Ta(NH)F5_ads → Ta(HF)NF4_ads on TaN(10-11) (ε phase, N surface termination)
functional: optB88-vdW//rev-vdW-DF2
remark: this method puts whole depositions too far uphill
reaction energy with each species adsorbed separately: 1.78 eV

Mg adatom on a free-standing 1H-MoSe2 monolayer containing a single top-layer Se vacancy, at the transition state for passing through
functional: r2SCAN+rVV10
height above the mid-plane of the sheet: -2.64 angstrom
net Bader charge of Mg: 1.60 e
shortest Mg-Se distance: 2.40 angstrom
shortest Mg-Mo distance: 2.86 angstrom
deformation energy of the sheet: 4.58 eV

wurtzite AlN with 16.7% Ca and 16.7% Ti on the cation sublattice, (0001) film at -2% biaxial strain, one quasi-random Al32Ca8Ti8N48 cell, single domain
functional: r2SCAN
remark: the same calculation in r2SCAN+rVV10 missed its lab check
effective d33 of a film clamped by its substrate, along the film normal: 3.68 pm/V

dissociative (e,2e) reaction of gas-phase BOBr leading to neutral BBr and the O⁺ ion
functional: ωB97M-V//ωB97X-D3(BJ)
remark: not checked against measurements; unsure, as CCSD(T) disagrees
thermochemical threshold at 0 K: 22.09 eV